Calculated properties

The (10-10) surface of rhombohedral ordered PbS0.75Se0.25 (space group R-3m, #166) (film thickness 6.2 Å) was studied in DFT-PBE, where its valence band maximum below the vacuum level equals 4.61 eV.